CCHCHCHC adsorbed on the Al-terminated (110) surface of γ-TiAl; rev-vdW-DF2; shortest C-Ti distance (adsorbate C, surface Ti) 2.06 Å; shortest C-Al distance (adsorbate C, surface Al) 2.08 Å; longest C-C bond length in the adsorbate 1.44 Å; longest carbon-hydrogen bond length in the adsorbate 1.10 Å
N/Ti-terminated TiN(100) with adsorbed CHCN; rev-vdW-DF2; shortest C-Ti distance (adsorbate C, surface Ti) 2.12 Å; shortest N-Ti distance (adsorbate N, surface Ti) 2.03 Å; carbon–hydrogen bond length in the adsorbate 1.09 Å; adsorbate C–C bond length 1.33 Å; carbon–nitrogen bond length in the adsorbate 1.22 Å
Si-terminated TiSi(210) (lattice constants b < c < a) with adsorbed CH2NH; rev-vdW-DF2; shortest C-Ti distance (adsorbate C, surface Ti) 2.28 Å; shortest H-Ti distance (adsorbate H, surface Ti) 2.12 Å; shortest N-Si distance (adsorbate N, surface Si) 1.86 Å; shortest N-Ti distance (adsorbate N, surface Ti) 2.12 Å; longest carbon-hydrogen bond length in the adsorbate 1.13 Å; carbon–nitrogen bond length in the adsorbate 1.43 Å
pyrrole adsorbed on bare anatase TiO2(101), adsorbed without dissociation, 0.86/nm²; r2SCAN+rVV10; shortest adsorbate–surface C–Ti distance 2.75 Å; length of the shortest N-H···O H-bond, measured from the adsorbate H atom to the acceptor 2.11 Å; largest Δd(C-C) on adsorption 0.012 Å; largest Δd(C-N) on adsorption -0.010 Å
Ti(OiPr)4 adsorbed on bare C54-TiSi2(001), adsorbed without dissociation, 0.64/nm²; r2SCAN+rVV10 (remark: the thin slab distorts; the surface is metastable, as it has a lower form); shortest adsorbate–surface C–Ti distance 2.73 Å; shortest adsorbate–surface Ti–Si distance 2.67 Å; shortest adsorbate–surface H–Ti distance 2.15 Å; shortest adsorbate–surface O–Ti distance 1.95 Å; largest Δd(Ti-O) on adsorption 0.311 Å; largest Δd(C-O) on adsorption 0.034 Å
HCO adsorbed on the Al-terminated Al3Ti(110) surface; rev-vdW-DF2; shortest C-Ti distance (adsorbate C, surface Ti) 2.08 Å; shortest C-Al distance (adsorbate C, surface Al) 2.18 Å; shortest O-Al distance (adsorbate O, surface Al) 1.88 Å; carbon–hydrogen bond length in the adsorbate 1.10 Å; carbon–oxygen bond length in the adsorbate 1.50 Å